DFT results

With r²SCAN, we obtain for the (011) surface of Sm4RhSn4 (Pnma) a work function of 3.14 eV.

With r²SCAN+rVV10, we obtain for a L10 PdAg(101) slab a work function of 4.93 eV.

Calculations on a rhombohedral Li3Sr2Bi(10-11) slab (R-3m) with r²SCAN+rVV10 yield a work function of 2.60 eV.

Calculations on a hexagonal LiNi5Sn3(0001) slab (P63/mcm) (spin polarisation off) with r²SCAN yield a work function of 3.93 eV.

Calculations on a tetragonal W2Si3(001) slab (I4/mmm) with r²SCAN yield a work function of 4.75 eV.

With r²SCAN, we obtain for an orthorhombic Nd2Ru5B4(130) slab (Fmmm) a work function of 3.77 eV.

Calculations on an orthorhombic CaLaGe3(111) slab (Cmcm) with r²SCAN yield a work function of 3.46 eV.

Calculations on a hexagonal CsTi2TaS6(0001) slab (P-62m) with r²SCAN yield a work function of 1.70 eV.

Calculations on an orthorhombic ScMnB2(101) slab (Pnma) with r²SCAN yield a work function of 3.46 eV.

With r²SCAN, we obtain for an orthorhombic PaNi(150) slab (Cmcm) (spin polarisation off) a work function of 3.16 eV.

Calculations on a rhombohedral BaMo6O12(3-1-24) slab (R-3) with r²SCAN yield a work function of 4.14 eV.

With GGA-PBEsol, we obtain for a rhombohedral Pr3Si2(0001) slab (R-3) a work function of 2.69 eV.